Cd1 Cu2 Sn1(11-20) slab (P-6m2), 6.3 Å thick film by DFT-PBE → surface energy per unit area 0.7 J/m2
Au1 Cu1 Ti2(110) slab (P4mm), 6.8 Å thick film by DFT-PBEsol → average nearest-neighbour interatomic distance 2.596 angstrom, height difference between the highest and lowest nuclei in the film 4.574 angstrom, separation of the closest pair of atoms 2.489 angstrom